hexagonal Ra1 Tl3 (P6<sub>3</sub>/mmc)
functional: DFT (r2SCAN)
electronic density of states N(E<sub>F</sub>) with SO coupling: 0.61 per eV per atom

monoclinic Ag1 Sn2 Sr8 (C2/m)
functional: DFT (r2SCAN)
electronic density of states N(E<sub>F</sub>) with SO coupling: 0.36 per eV per atom

ScNbSnC (P-6m2)
functional: DFT (r2SCAN)
electronic density of states N(E<sub>F</sub>) with SO coupling: 0.46 per eV per atom

NiPd4Pt4 (I4/mmm)
functional: DFT (r2SCAN)
electronic density of states N(E<sub>F</sub>) with SO coupling: 1.23 per eV per atom

orthorhombic Rh2 Sm1 Sn4 (Pnma)
functional: DFT (r2SCAN)
electronic density of states N(E<sub>F</sub>) with SO coupling: 0.28 per eV per atom

hexagonal Fe1 Ga1 Ta1 (P-62m)
functional: DFT (r2SCAN)
electronic density of states N(E<sub>F</sub>) with SO coupling: 0.43 per eV per atom

tetragonal Ag2 Mg1 Pt5 (I4/mmm)
functional: DFT (r2SCAN)
electronic density of states N(E<sub>F</sub>) with SO coupling: 0.81 per eV per atom

Ni5SnAs2 (Immm)
functional: DFT (r2SCAN)
electronic density of states N(E<sub>F</sub>) with SO coupling: 0.64 per eV per atom

monoclinic La3 Pd2 Sb4 (C2/m)
functional: r2SCAN+rVV10
electronic density of states N(E<sub>F</sub>) with SO coupling: 0.33 per eV per atom

monoclinic La4 P1 Se2 Te1 (P2/m)
functional: r2SCAN+rVV10
electronic density of states N(E<sub>F</sub>) with SO coupling: 0.46 per eV per atom

ErAgPb (P-62m)
functional: DFT (r2SCAN)
electronic density of states N(E<sub>F</sub>) with SO coupling: 0.11 per eV per atom

monoclinic Li2 Pa1 Se4 Y1 (P2/m)
functional: DFT (r2SCAN)
electronic density of states N(E<sub>F</sub>) with SO coupling: 0.22 per eV per atom